Calculated properties

We ran DFT-PBE on Mn2LaSi2(101) surface (space group #139) (film thickness 11.3 Å) and found that its average DOS within approximately ±0.2 eV of the Fermi level is 0.772 states/eV per atom, its electron spin polarization in an energy window around EF is -14.40 % and its largest local spin magnetic moment μ_spin is 2.692 Bohr magnetons.